Simulation summary

With HSE06, we obtain for BeYO2F [#20] a calculated min. direct gap of 5.66 eV. Calculations on TlYCdTe3 (thallium yttrium cadmium telluride) [#160] with HSE06 yield a calculated min. direct gap of 1.87 eV. Calculations on Na2ZnP2O7 [P42/mnm] with r²SCAN yield a calculated min. direct gap of 4.86 eV. Calculations on t-zirconia with HSE06 yield a calculated min. direct gap of 5.83 eV, a calculated density of 6.11 g/cm3 and an energy above the convex hull of competing phases of 33 meV/atom. Experiment gives it a density of 6.1 g/cm³ (tetragonal). Experiment gives ZrO2 (tetragonal, P42/nmc) a smallest direct gap of 5.87 eV (film, nanostructure, 5 nm layers in Al2O3 nanolaminate, Al2O3 absorption subtracted, optical transmission and reflection). With HSEsol, we obtain for K2ZnAs2 (potassium zinc arsenide) [#15] a calculated min. direct gap of 1.56 eV, a calculated density of 3.47 g/cm3 and an energy above the convex hull of competing phases of 114 meV/atom. With r2SCAN+rVV10, we obtain for Ca(HSO4)2·H2O [C2/c] a calculated min. direct gap of 6.35 eV. Calculations on RbLa(O2)2 [I-42d] with HSE06 yield a calculated min. direct gap of 5.34 eV, a calculated density of 4.32 g/cm3 and an energy above the convex hull of competing phases of 84 meV/atom. Calculations on BaMg2F6 [P63/mcm] with HSE06 yield a calculated min. direct gap of 9.06 eV. Calculations on Tl2PbO2 (thallium lead oxide) [#33] with HSE06 yield a calculated min. direct gap of 1.56 eV. With HSE06, we obtain for LaSiP3 [P21] a calculated min. direct gap of 1.15 eV. With HSE06, we obtain for Rb2HgF4 (rubidium mercury fluoride) [#123] a calculated min. direct gap of 4.28 eV. Calculations on LiLuAu2Cl6 [P-1] with HSE06 yield a calculated min. direct gap of 3.48 eV. With HSE06, we obtain for I-gold(I) bromide a calculated min. direct gap of 2.62 eV. With HSE06, we obtain for antimony selenobromide (SbSeBr) [#62] a calculated min. direct gap of 2.16 eV. With PBE0, we obtain for cesium lead fluoride (CsPbF3) [#161] a calculated min. direct gap of 5.48 eV and a calculated density of 5.79 g/cm3. In experiments on CsPbF3 (Pm-3m), the density is 6 g/cm³. With r2SCANh, we obtain for magnesium bismuthate (Bi2MgO6) [#162] (NSP calculation) a calculated min. direct gap of 1.84 eV and a calculated density of 7.81 g/cm3. In the lab, Bi2MgO6 (P42/mnm) shows an optical gap of 1.8 eV (diffuse reflectance).